Calculated properties

According to DFT (r2SCAN), the (001) surface of Bi6CdO4(PO4)4 [P-1] (against: InP) (remark: about 1.3 eV more on a face of like energy) has a semilocal ionisation energy of 6.02 eV and a semilocal electron affinity of 1.93 eV.
According to r²SCAN+rVV10, a (110)-oriented Al3GaGe4As4O24 surface [#35] has a semilocal ionisation energy of 8.61 eV and a semilocal electron affinity of 6.10 eV.
According to r²SCAN+rVV10, a (001)-oriented Al7CsSb4As2Te2 surface [#119] has a semilocal ionisation energy of 1.51 eV and a semilocal electron affinity of 0.26 eV.
At the r²SCAN+rVV10 level, a (131)-oriented SnTiPbO6 surface [#14] (remark: about 0.3 eV less on a face of like energy) shows a semilocal ionisation energy of 7.90 eV and a semilocal electron affinity of 5.96 eV.
According to r²SCAN+rVV10, a (110)-oriented Ga2SiO5 surface [#58] (against: GaAs) has a semilocal ionisation energy of 9.24 eV and a semilocal electron affinity of 5.33 eV.
According to r²SCAN+rVV10, the (001) surface of K4MgSi2Se2 [P-42m] (remark: from the mean of two faces 0.3 eV apart) has a semilocal ionisation energy of 1.55 eV and a semilocal electron affinity of 0.58 eV.
At the r²SCAN+rVV10 level, a (0001)-oriented ZnGe4As6O24 surface [#148] shows a semilocal ionisation energy of 8.67 eV and a semilocal electron affinity of 5.19 eV.
At the DFT (r2SCAN) level, the (10-14) surface of LaO(NO3) [R32] shows a semilocal ionisation energy of 5.90 eV and a semilocal electron affinity of 3.76 eV.
At the r²SCAN+rVV10 level, a (100)-oriented GaAc4N5 surface [#36] (against: water) (remark: about 0.8 eV more on a face of like energy) shows a semilocal ionisation energy of 2.40 eV and a semilocal electron affinity of 1.40 eV.
At the DFT (r2SCAN) level, a (0001)-oriented SnTl2B6O12 surface [#148] shows a semilocal ionisation energy of 5.99 eV and a semilocal electron affinity of 0.96 eV.
According to r²SCAN+rVV10, the (112) surface of CsSe3S3 [P-1] (remark: about 0.4 eV less on a face of like energy) has a semilocal ionisation energy of 4.90 eV and a semilocal electron affinity of 3.53 eV.
According to r²SCAN+rVV10, a (0001)-oriented BaSe2 surface [#194] (remark: the crystal distorts in a learned potential) has a semilocal ionisation energy of 5.10 eV and a semilocal electron affinity of 3.33 eV.
At the r²SCAN+rVV10 level, the (10-17) surface of Bi2SF4 [R-3m] (remark: about 0.9 eV more on a face of like energy; the crystal distorts in a learned potential) shows a semilocal ionisation energy of 6.02 eV and a semilocal electron affinity of 3.26 eV.
According to r²SCAN+rVV10, a (211)-oriented Ta2Hg2O7 pyrochlore surface (remark: a learned potential puts a cut that couldn't be used 0.35 J/m² lower) has a semilocal ionisation energy of 6.78 eV and a semilocal electron affinity of 5.71 eV.
At the r²SCAN+rVV10 level, a (001)-oriented Zn9O9HF surface [#5] shows a semilocal ionisation energy of 5.67 eV and a semilocal electron affinity of 4.38 eV.
At the r²SCAN+rVV10 level, a (10-10)-oriented Ho2Rb3I9 surface [#176] (remark: 4f levels left out) shows a semilocal ionisation energy of 5.63 eV and a semilocal electron affinity of 2.28 eV.
At the DFT (r2SCAN) level, a (101)-oriented DyK5O4 surface [#59] (remark: 4f levels left out) shows a semilocal ionisation energy of 2.79 eV and a semilocal electron affinity of 0.28 eV.
At the r²SCAN+rVV10 level, a (001)-oriented In3LiAs2Te2 surface [#115] (against: TiO2) shows a semilocal ionisation energy of 4.31 eV and a semilocal electron affinity of 3.52 eV.
At the r²SCAN+rVV10 level, a (10-12)-oriented MgAs2O6 surface [#162] shows a semilocal ionisation energy of 8.39 eV and a semilocal electron affinity of 4.32 eV.
At the r²SCAN+rVV10 level, a (100)-oriented Ge2SiO6 surface [#62] (against: GaAs) (remark: about 0.5 eV less on a face of like energy) shows a semilocal ionisation energy of 8.92 eV and a semilocal electron affinity of 4.72 eV.
According to r²SCAN+rVV10, the (100) surface of CsSi [C2/c] (against: water) has a semilocal ionisation energy of 2.22 eV and a semilocal electron affinity of 0.44 eV.
According to r²SCAN+rVV10, a (0001)-oriented Mg4KSbTe3 surface [#164] (remark: about 0.4 eV less on a face of like energy) has a semilocal ionisation energy of 1.91 eV and a semilocal electron affinity of 0.31 eV.
According to r²SCAN+rVV10, a (110)-oriented SbSO4F3 surface [#198] has a semilocal ionisation energy of 10.00 eV and a semilocal electron affinity of 5.79 eV.
According to DFT (r2SCAN), a (11-20)-oriented Ta2Ca4O9 surface [#158] (remark: a learned potential puts a cut that couldn't be used 0.18 J/m² lower) has a semilocal ionisation energy of 6.21 eV and a semilocal electron affinity of 1.69 eV.